DFT results

InP, interstitial nitrogen (N$_\text{i}$), charge state q = 0, spin S = 1/2, defect density 1×10²⁰ cm⁻³ by r²SCAN + T-matrix and Boltzmann transport (remark: this method missed its lab check; leaves out scattering by the defect's spin or reorientation; rough, as an atom is too loosely held to be harmonic) → phonon thermal conductivity at 300 K with mean free paths limited to 20 nm by boundary scattering 3.74 W/(m K), phonon thermal conductivity at 300 K with mean free paths limited to 100 nm by boundary scattering 7.98 W/(m K), phonon thermal conductivity at 300 K with mean free paths limited to 1000 nm by boundary scattering 14.8 W/(m K)
the gas-phase dissociation Ti(vinyl)(NMe2)3⁻ → Ti(NMe2)3⁻ + C2H3 by ωB97M-V//ωB97X-D3(BJ) (remark: not checked against measurements; a ground state's spin is unsure) → fragmentation energy at 0 K 3.67 eV